Calculated properties

DFT (r2SCAN) run on ZrCoPt2 (I4/mmm) finished: theoretical energy gap = 0.00 eV
hybrid DFT (HSE06) run on B8 BeTe finished: theoretical energy gap = 0.00 eV [expt.: BeTe (F-43m): band gap 2.8 eV (indirect)]
DFT (r2SCAN) run on MnGaPa2O8 (C2/m) finished: theoretical energy gap = 2.15 eV
hybrid DFT (HSE06) run on AgCd3Hf3F20 (P63/m) finished: theoretical energy gap = 2.85 eV
DFT (r2SCAN) run on EuC2O2N2 (R3c) finished: theoretical energy gap = 0.43 eV
hybrid DFT (HSE06) run on Li4Tm3YSe8 (R-3m) (remark: 4f levels left out) finished: theoretical energy gap = 2.44 eV
DFT (r2SCAN) run on Sc5Ni2Te (I4/mcm) finished: theoretical energy gap = 0.00 eV
hybrid DFT (HSE06) run on C22H16N6O10Zn (P-1) finished: theoretical energy gap = 3.22 eV